DFT results

Within DFT (r2SCAN), YNiCuZn [R3m] is found to have a ΔH_f of -0.32 eV atom⁻¹.
Within DFT (LDA), TiZnGa [P63/mmc] is found to have a ΔH_f of -0.40 eV atom⁻¹.
Experimentally, CdSiP2 (I-42d) has a formation enthalpy of -108.8 kJ/mol. CdSiP2 [I-42d] was studied in hybrid DFT (HSE06), where its ΔH_f equals -0.26 eV atom⁻¹.
Within PET-MAD-S 1.6 (machine-learned potential), Hf4InGaC2 [R-3m] ((2,2) superlattice) is found to have a ΔH_f of -0.84 eV atom⁻¹.
Cu2Sn [Pnma] was studied in DFT-PBEsol, where its ΔH_f equals 0.06 eV atom⁻¹.
Within DFT (r2SCAN), Fe6AlGa [Pmmm] (3 + 3 superlattice) (remark: doubtful: it includes the strain energy of another functional's geometry) is found to have a ΔH_f of -0.09 eV atom⁻¹.
chalcopyrite magnesium silicon arsenide [I-42d] was studied in DFT (r2SCAN), where its ΔH_f equals -0.42 eV atom⁻¹.
LaScPd2InGa [P2/c] ((2,2) superlattice) was studied in PET-OMAD-S (machine-learned potential), where its ΔH_f equals -0.79 eV atom⁻¹.
PtNi4 [I4/m] was studied in DFT (r2SCAN), where its ΔH_f equals -0.07 eV atom⁻¹.
MgZnC [P4/nmm] ((1,1) superlattice) was studied in DFT-PBEsol, where its ΔH_f equals 0.45 eV atom⁻¹.
Within DFT-PBEsol, CsScCdS3 [Cmcm] is found to have a ΔH_f of -1.35 eV atom⁻¹.
Mn2FeNi [Cmmm] was studied in PET-OMat-S (machine-learned potential), where its ΔH_f equals 0.03 eV atom⁻¹.
Within DFT (r2SCAN), NbCu2Al [P4/mmm] is found to have a ΔH_f of -0.14 eV atom⁻¹.
MnAg4ZnAl2 [P4/mmm] was studied in DFT-PBEsol, where its ΔH_f equals -0.01 eV atom⁻¹.
Ag2CuNiIn4 [P-6m2] ((2,2) superlattice) was studied in WC, where its ΔH_f equals 0.13 eV atom⁻¹.
Within PET-OMat-S (machine-learned potential), orthorhombic palladium monogermanide is found to have a ΔH_f of -0.45 eV atom⁻¹.
Zr2Ir4SnSi [Amm2] ((1,1) superlattice) was studied in vdW-DF-cx (remark: doubtful: it includes the strain energy of another functional's geometry), where its ΔH_f equals -0.65 eV atom⁻¹.
Within hybrid DFT (HSE06), NbIrSi [Pnma] is found to have a ΔH_f of -1.04 eV atom⁻¹.
MgIr2CoC [P4/mmm] was studied in MACE-MPA-0 (machine-learned potential), where its ΔH_f equals -0.08 eV atom⁻¹.
RhIn2 [Fm-3m] was studied in MACE-MPA-0 (machine-learned potential), where its ΔH_f equals -0.30 eV atom⁻¹.
Na2NiCuAs2 [P-6m2] was studied in SevenNet-l3i5 (machine-learned potential), where its ΔH_f equals -0.24 eV atom⁻¹.
Within DFT (r2SCAN), MnNiN [P21212] ((2,2) superlattice) (remark: doubtful: it includes the strain energy of another functional's geometry) is found to have a ΔH_f of -0.13 eV atom⁻¹.
hafnium diantimonide [P4/nmm] was studied in hybrid DFT (HSE06), where its ΔH_f equals -0.45 eV atom⁻¹.
Within PET-MAD-S 1.6 (machine-learned potential), MgHf2 [R-3m] is found to have a ΔH_f of 0.07 eV atom⁻¹.